the Cl-containing Σ = 17 (530)[001] symmetrical tilt boundary in BCC W (1.14 at/nm² of solute) was studied in r²SCAN (remark: this method missed its lab check), where its min. E_seg, E(most stable segregation site) − E(most stable site in bulk W) equals -2.80 eV.